Computed values

At the PBEsol level, a neutral aluminum monovacancy (4-fold site) in Al3 La3 N2 O6 (space group Cm) (supercell size: 28 atoms) shows a total magnetization of the cell of 2.999 μB and a highest spin moment of any atom of 0.761 μB.
According to PBE, neutral antisite nickel on the tantalum sublattice in Ni4 Ta1 Ti1 (space group F-43m) (supercell size: 24 atoms) (remark: doubtful) has a total magnetization of the cell of 0.001 μB and a highest spin moment of any atom of 0.001 μB.
At the LDA level, Hg substituting for Al in In2GaAlP4 (space group P3m1) (1 in 4) (remark: doubtful) shows a total magnetization of the cell of 0.001 μB and a highest spin moment of any atom of 0.000 μB.
At the r2SCAN level, a neutral protactinium monovacancy in Br4 Pa1 (space group I4<sub>1</sub>/amd) (supercell size: 30 atoms) shows a total magnetization of the cell of 1 μB and a highest spin moment of any atom of 0.740 μB.
According to PBEsol, a neutral gallium monovacancy in Ga1 In3 P4 (space group R3m) (supercell size: 32 atoms) (remark: doubtful) has a total magnetization of the cell of 0.243 μB and a highest spin moment of any atom of 0.024 μB.
At the PBE level, a neutral N vacancy (next to 3 Ge) in Ge5SiN8 (space group I-4) (28-atom cell) shows a total magnetization of the cell of 0.986 μB and a highest spin moment of any atom of 0.305 μB.
According to PBE, a neutral Si vacancy in SnGeSi2O8 (space group Cmmm) (24-atom cell) has a total magnetization of the cell of 3.969 μB and a highest spin moment of any atom of 0.372 μB.
According to PBE+U, a bismuth-on-titanium substitution in cubic SrTiO<sub>3</sub> (1 of 8 replaced) (remark: doubtful) has a total magnetization of the cell of 0.407 μB and a highest spin moment of any atom of 0.087 μB.